When Ca₃PbF₈ in Cmmm, #65 (biaxial ε_∥ = -1.5%, (001) plane) is calculated with PET-MAD-S 1.6 (machine-learned potential), the energy difference ΔE with respect to the unstrained lattice is 2.834 meV atom⁻¹ and the average in-plane normal stress (+ tensile, − compressive) is -2.091 GPa.

We ran HSE on AlB₃N₄ in Amm2, #38 (pressure: 2 GPa) and found that its calculated band-gap energy is 3.8 eV.

We ran DFT-LDA on Pd₃Bi₂S₂ in R3̄m, #166 and found that its DOS within ~0.2 eV of E_F is 0.450 states/eV per atom.

We ran PET-OMAD-S (machine-learned potential) on Pb₅STe₄ in I4/mmm, #139 (remark: without LO-TO splitting) and found that its highest-frequency Γ mode without LO–TO splitting is 184 1/cm.